TaNbSi [Fmmm]; DFT-r2SCAN; states at Fermi level with spin-orbit coupling: 0.45 per eV per atom; cohesive energy with spin-orbit coupling: 6.80 eV/atom
half-Heusler GdPtBi; r2SCAN+rVV10; states at Fermi level with spin-orbit coupling: 0.015 per eV per atom
Rh1 Ru1 Ta2 [C2/m, #12]; DFT-r2SCAN; states at Fermi level with spin-orbit coupling: 0.54 per eV per atom; cohesive energy with spin-orbit coupling: 7.00 eV/atom
VWPd6 [P-6m2]; DFT-r2SCAN; states at Fermi level with spin-orbit coupling: 0.52 per eV per atom
Pt6 W1 Zn1 [P4/mmm, #123]; DFT-r2SCAN; states at Fermi level with spin-orbit coupling: 0.49 per eV per atom; cohesive energy with spin-orbit coupling: 5.33 eV/atom
Al4 Ba2 Ga3 Sn1 [P-4m2, #115]; DFT-r2SCAN; states at Fermi level with spin-orbit coupling: 0.23 per eV per atom
Bi1 Ga4 Mg5 [P4/mmm, #123]; DFT-r2SCAN; states at Fermi level with spin-orbit coupling: 0.37 per eV per atom
Ag2 Au1 Cu1 [P4/nmm, #129]; DFT-r2SCAN; states at Fermi level with spin-orbit coupling: 0.28 per eV per atom